{"formula": "trigonal Ti3Ta2Nb3C4", "sg": "P3m1", "case": "(0001) biaxial strain, ε = +3.6%", "xc": "DFT-r2SCAN", "strain along the (0001) plane normal [%]": -1.567}
{"formula": "ZrN", "sg": "P63/mmc", "case": "-4.5% biaxial strain in the (0001) plane", "xc": "DFT-PBEsol", "strain along the (0001) plane normal [%]": 2.686}
{"formula": "trigonal Ga5AlN6", "sg": "P3m1", "case": "(0001) biaxial strain, ε = -1.2%", "xc": "DFT-PBEsol", "strain along the (0001) plane normal [%]": 0.587}
{"formula": "CoCu3Al3", "sg": "R3m", "case": "-1.2% biaxial strain in the (0001) plane", "xc": "DFT-PBEsol", "strain along the (0001) plane normal [%]": 0.656}
{"formula": "trigonal VPtSSe3", "sg": "P3m1", "case": "(0001) biaxial strain, ε = -1.5%", "xc": "PBE+D3(BJ)", "strain along the (0001) plane normal [%]": 1.661}
{"formula": "rhombohedral Li2CdZnP2", "sg": "R3m", "case": "(0001) biaxial strain, ε = +2%", "xc": "DFT-PBEsol", "strain along the (0001) plane normal [%]": -0.916}
{"formula": "beta-Si3N4", "case": "(0001) biaxial strain, ε = +1%", "xc": "DFT-PBE", "strain along the (0001) plane normal [%]": -0.376}
{"formula": "trigonal In2NAs", "sg": "P3m1", "case": "(0001) biaxial strain, ε = -0.5%", "xc": "DFT-PBEsol", "strain along the (0001) plane normal [%]": 0.338}
{"formula": "trigonal Ge2As2Te5", "sg": "P-3m1", "case": "(0001) biaxial strain, ε = -1.6%", "xc": "rev-vdW-DF2", "strain along the (0001) plane normal [%]": 1.772}
{"formula": "rhombohedral CdCl2", "sg": "R-3m", "case": "(0001) biaxial strain, ε = +1%", "xc": "PBE+D3(BJ)", "strain along the (0001) plane normal [%]": -1.018}
{"formula": "39R-SiC", "sg": "R3m", "case": "+3% biaxial strain in the (0001) plane", "xc": "DFT-PBEsol", "strain along the (0001) plane normal [%]": -0.591}
{"formula": "PbB2GeO6", "sg": "R-3", "case": "-0.5% biaxial strain in the (0001) plane", "xc": "DFT-PBE", "strain along the (0001) plane normal [%]": 0.627}
{"formula": "trigonal Al5InN6", "sg": "P31m", "case": "(0001) biaxial strain, ε = -1.5%", "xc": "DFT-PBE", "strain along the (0001) plane normal [%]": 0.811}
{"formula": "trigonal ordered CdSe0.25Te0.75", "sg": "P3m1", "case": "(0001) biaxial strain, ε = +1%", "xc": "DFT-r2SCAN", "strain along the (0001) plane normal [%]": -0.779}
{"formula": "Al6N5P", "sg": "P3m1", "case": "+2% biaxial strain in the (0001) plane", "xc": "DFT-PBEsol", "strain along the (0001) plane normal [%]": -1.431}
{"formula": "hexagonal CoAg3", "sg": "P-6m2", "case": "(0001) biaxial strain, ε = -1%", "xc": "DFT-PBE", "strain along the (0001) plane normal [%]": 0.875}